compound	symmetry	theory	remark	energy relative to the composition-weighted average of Tl3VSe4 and Tl3VS4 in their I-43m forms [meV per atom]
Tl3VSe2S2	Fmm2	LDA	doubtful: it includes the strain energy of another functional's geometry	-2.143